Simulation summary

## silver (Ag), uniaxial strain ε = +2% along [001]
DFT-PBE results
D(E) averaged from about 0.2 eV below to about 0.2 eV above EF: 0.275 states/eV per atom
⟨vF⟩: 13.92 10⁵ m/s
E(ε) − E(0): 0.486 meV per atom
uniaxial normal stress (compression negative): 0.872 GPa

## L12 AuCu3 (Pm-3m), at 8 GPa
DFT-r2SCAN results
D(E) averaged from about 0.2 eV below to about 0.2 eV above EF: 0.237 states/eV per atom

## AlCu (R-3m)
DFT-r2SCAN results
D(E) averaged from about 0.2 eV below to about 0.2 eV above EF: 0.291 states/eV per atom
⟨vF⟩: 9.700 10⁵ m/s
relative total energy (P1̄ phase taken as zero): 115.3 meV per atom

## TiPdTe4 (P-3m1)
r²SCAN+rVV10 results
D(E) averaged from about 0.2 eV below to about 0.2 eV above EF: 0.441 states/eV per atom

## 1T'-tantalum ditelluride, uniaxial strain ε = -1% along [100]
PBE+D3(BJ) results
D(E) averaged from about 0.2 eV below to about 0.2 eV above EF: 0.357 states/eV per atom
E(ε) − E(0): 0.512 meV per atom
uniaxial normal stress (compression negative): -0.622 GPa

## Pd₂CaGe₂ (I4/mmm, no. 139), +3% biaxial strain in (001), no Poisson relaxation
DFT-r2SCAN results
D(E) averaged from about 0.2 eV below to about 0.2 eV above EF: 0.503 states/eV per atom
E(ε) − E(0): 17.40 meV per atom
mean in-plane normal stress in the tension-positive convention: 4.868 GPa

## MoVC₂ (P4/mmm, no. 123), (110) plane strained biaxially by +0.75%
DFT-PBEsol results
D(E) averaged from about 0.2 eV below to about 0.2 eV above EF: 0.578 states/eV per atom
⟨vF⟩: 5.212 10⁵ m/s

## AuPtBa₂As₂ (P6̄m2, no. 187), +1.5% biaxial strain in (112̄0), no Poisson relaxation
DFT-PBE results
D(E) averaged from about 0.2 eV below to about 0.2 eV above EF: 0.350 states/eV per atom
mean in-plane normal stress in the tension-positive convention: 1.690 GPa

## NaLiNbS2 (P3m1)
revTPSS results
D(E) averaged from about 0.2 eV below to about 0.2 eV above EF: 0.434 states/eV per atom

## Ti₂ZrSi₂Ge (Cmmm, no. 65), +1.5% [100] uniaxial strain, lateral dimensions fixed
rSCAN results
D(E) averaged from about 0.2 eV below to about 0.2 eV above EF: 0.501 states/eV per atom
E(ε) − E(0): 2.537 meV per atom
uniaxial normal stress (compression negative): 3.293 GPa

## Pd4SiGe3 (Pm), at 10 GPa
TPSS results
D(E) averaged from about 0.2 eV below to about 0.2 eV above EF: 0.241 states/eV per atom

## CrTiHfN3 (P3m1), +2% biaxial strain in the (0001) plane, other dimensions held
DFT-PBEsol results
D(E) averaged from about 0.2 eV below to about 0.2 eV above EF: 0.438 states/eV per atom
degree of spin polarisation around EF: 11.77 %
largest local spin magnetic moment μ_spin: 2.504 μB